According to PBEsol+SOC, NbGa3 in I4/mmm has an electronic DOS in a window of about ±0.2 eV centered on the Fermi energy of 0.159 states/eV per atom and a mean Fermi velocity ⟨vF⟩ of 3.369 10⁵ m/s.